Task: estimate the r2SCAN+D3(BJ)-ATM result for BiIn2Pt4Ti4Sb (I-4, #82) (+4.5% uniaxial strain parallel to [110]).
Answer: mean atomic volume 20.3 A^3/atom

Task: estimate the PBEsol result for ZnSe (R3m, #160) (biaxially strained by -1% in the (0001) plane).
Answer: strain energy per atom 1.867 meV atom⁻¹ and half-trace of the in-plane stress tensor (compression negative) -1.354 GPa

Q: What does PBEsol give for Ca5SSe4 (Immm)?
A: The lowest zone-center optical phonon frequency (negative if imaginary) is 78.66 cm⁻¹, the relative permittivity εr (electronic contribution, averaged over directions) is 5.718, the lattice thermal conductivity at 300 K, averaged over x, y and z is 9.582 W/(m·K), the lattice thermal conductivity (κxx + κyy + κzz)/3 at 300 K with one isotope per element is 10.05 W/(m·K) and the isotropically averaged refractive index n(λ → ∞) is 2.391.

Task: estimate the r2SCAN-L result for Mo2HfC2N (P3m1, #156).
Answer: theoretical bandgap 0.00 eV

Task: estimate the HSE06 result for Al2K2SeS3 (P1, #1).
Answer: theoretical bandgap 4.18 eV

Q: What does PBEsol give for Ta3TiN4 (P-6m2, #187)?
A: The formation energy is -1.27 eV/atom.

Task: estimate the LDA result for Mo3TiS6Te2 (P3m1, #156).
Answer: mean atomic volume 18.9 A^3/atom

Task: estimate the PET-OMat-S (machine-learned potential) result for ZnNaRbSe2 (I-4m2, #119) (remark: without LO-TO splitting).
Answer: highest Γ-point phonon frequency 268 cm⁻¹